We ran r2SCAN on Rb4RuO4 (C2/m) and found that its average QTAIM atomic volume of Rb is 26.0 Å³, its average QTAIM atomic volume of Ru is 17.9 Å³ and its average QTAIM atomic volume of O is 17.0 Å³.

We ran r2SCAN on ZnSc5S8 (F-43m) and found that its partial DOS of Zn 3d states at EF per eV and Zn atom is 0.003, its partial DOS of Sc 3d states at EF per eV and Sc atom is 0.68 and its partial DOS of S 3p states at EF per eV and S atom is 0.033.

When BaMg2PtGa (P4/mmm) is calculated with r2SCAN, the average QTAIM atomic volume of Ba is 32.0 Å³, the average QTAIM atomic volume of Mg is 10.6 Å³, the average QTAIM atomic volume of Pt is 49.1 Å³ and the average QTAIM atomic volume of Ga is 25.4 Å³.

We ran r2SCAN+U on MgMnO4 (C2221) and found that its saturation magnetic polarisation Js is 0.16 T and its P(EF) is 100 %.

When CdFe2F6 (P4_2/mnm) is calculated with r2SCAN+U, the in-plane (ab) hole effective mass is 45 mₑ and the hole eff. mass (c direction) is 13 mₑ.

When Mg2Pd5ZnB2 (P4/mbm) is calculated with r2SCAN, the modulus of the zinc nuclear quadrupole coupling e²Qq/h is 3.10 MHz, the Zn NQR frequency ν_NQR (highest line) is 0.929 MHz, the boron electric field gradient (Vzz) is -0.50 ×10²¹ V/m², the B-site field-gradient asymmetry parameter is 0.39, the modulus of the boron nuclear quadrupole coupling e²Qq/h is 0.488 MHz and the B NQR frequency ν_NQR (highest line) is 0.250 MHz.

We ran r2SCAN on Mg(BH4)2 (P4_2nm) and found that its splitting of the top two valence bands is 0.00 eV.

We ran r2SCAN on Am4Zr3O12 (P-1) and found that its energy above the ground-state hull is 15 meV/atom, its E_coh per atom is 6.66 eV per atom, its ρ is 8.88 g/cc and its SOC-corrected formation energy is -3.517 eV per atom.

When RhIr3ZnB3 (Pmmm) is calculated with r2SCAN, the interband imaginary permittivity ε″ at 0.5 eV is 46, the interband imaginary permittivity ε″ at 0.75 eV is 29, the interband imaginary permittivity ε″ at 1 eV is 20, the interband imaginary permittivity ε″ at 1.25 eV is 16, the interband imaginary permittivity ε″ at 1.5 eV is 17 and the interband imaginary permittivity ε″ at 2 eV is 15.

When Mn3Ni12Ge (P4/mmm) is calculated with r2SCAN, the N(EF) is 0.53 per eV per atom.

We ran r2SCAN on Y4GaN2S (P-6m2) (remark: metallic, and in good metals electrons carry most of the heat) and found that its K/G is 1.63, its longitudinal speed of sound is 6.09 km/s, its shear wave velocity is 3.53 km/s, its average acoustic velocity is 3.92 km/s, its TD is 439 K and its κ_min is 1.0 W/(m·K).

When YInO3 (R-3c) is calculated with r2SCAN, the number of 4d electrons per yttrium atom in filled states is 1.2, the occupied Y 4d band centre relative to the VBM is -2.32 eV, the number of 5s electrons per indium atom in filled states is 0.5, the occupied In 5s band centre relative to the VBM is -4.87 eV, the number of 5p electrons per indium atom in filled states is 0.7 and the occupied In 5p band centre relative to the VBM is -2.98 eV.

We ran r2SCAN on CaMg6Zr (P4/mmm) and found that its average Bader charge of Ca is 1.17 e, its average Bader charge of Mg is 0.43 e and its average Bader charge of Zr is -3.77 e.

We ran r2SCAN on LiSr2Pb2 (C2/m) and found that its mean atomic volume is 32.3 Å3/atom.

We ran r2SCAN on Cu2Au8Sn (Cmmm) and found that its number of 3d electrons per copper atom in filled states is 9.8, its occupied Cu 3d band center relative to the Fermi level is -2.55 eV, its number of 5d electrons per gold atom in filled states is 9.7, its occupied Au 5d band center relative to the Fermi level is -4.51 eV, its number of 5s electrons per tin atom in filled states is 1.6 and its occupied Sn 5s band center relative to the Fermi level is -7.76 eV.

When Ca3SbTe (Cmce) is calculated with r2SCAN+rVV10 shifted to the HSE06 gap, the computed absorption edge offset above Eg is 0.35 eV, the photon energy hν at the 10 per micron onset of direct absorption is 1.19 eV, the absorption coefficient at 589 nm from direct transitions is 8.4 per μm and the maximum theoretical PV efficiency for a 0.5-micrometer-thick absorber (direct absorption only) is 14.2 %.

We ran r2SCAN on Sc2Mn2Ga2C (C2/m) and found that its minimum Mn–C interatomic distance is 1.91 angstrom, its minimum Sc–C interatomic distance is 2.32 angstrom and its Ga–Ga nearest-neighbor distance is 2.46 angstrom.

When LaSc5In6 (Immm) is calculated with r2SCAN, the average QTAIM atomic volume of La is 24.4 Å³, the average QTAIM atomic volume of Sc is 13.9 Å³ and the average QTAIM atomic volume of In is 31.9 Å³.

When C16H18ClNO3 (P21) is calculated with r2SCAN+rVV10, the mean atomic volume is 9.3 Å3/atom.

When Ca2Pd3In (R-3m) is calculated with r2SCAN, the 450 nm reflectance is 54 %, the 550 nm reflectance is 56 %, the 633 nm reflectance is 70 % and the 650 nm reflectance is 70 %.

We ran r2SCAN on Ba2Pt3RhO12 (R-3m) and found that its bulk modulus B is 131 GPa.

When Tm6Cu16Al7 (Fm-3m) is calculated with r2SCAN, the second-order elastic constant C11 is 189 GPa, the second-order elastic constant C12 is 67.1 GPa and the second-order elastic constant C44 is 65.3 GPa.

When Rb2AgLuF6 (Fm-3m) is calculated with r2SCAN, the r2SCAN band gap without spin-orbit coupling is 3.29 eV.

We ran r2SCAN on MoIn4 (Im-3m) and found that its average QTAIM atomic volume of Mo is 20.2 Å³ and its average QTAIM atomic volume of In is 27.1 Å³.